DFT results

We ran rev-vdW-DF2 on a sheet of WMoTe4 and found that its work function is 4.64 eV.